Within one-shot HSE06 on r2SCAN+rVV10 orbitals and geometries, an unsupported (100) nanosheet comprising 6 cationic layers of orthorhombic Pbcn-HfO2 (Miller indices referred to a 4.9 × 5.7 × 5.2 Å cell, under -3% biaxial strain, clean surfaces) (remark: not checked against measurements) is found to have a relative energy of the identically strained bulk counterpart (unstrained monoclinic P21/c bulk taken as zero) of 114.5 meV per cation. an isolated slab with 6 metal-atom layers built from bulk P42/nmc ZrO2 in the (001) orientation (Miller indices referred to a 3.6 × 3.6 × 5.2 Å cell, under +1.5% biaxial strain, clean surfaces) was studied in r2SCAN on r2SCAN+rVV10 geometries (remark: not checked against measurements), where its relative energy of the identically strained bulk counterpart (unstrained monoclinic P21/c bulk taken as zero) equals 99.9 meV per cation.